Computed values

gaseous Hf(MeCp)(NMe2)2⁺, singlet, cation of: bis(dimethylamido)(methylcyclopentadienyl)hafnium / ωB97X-D3(BJ) / θ_N-Hf-N: 111 degrees
gaseous HfCp(NMe2)2, name: (cyclopentadienyl)bis(dimethylamido)hafnium / ωB97X-D3(BJ) / θ_N-Hf-N: 114 degrees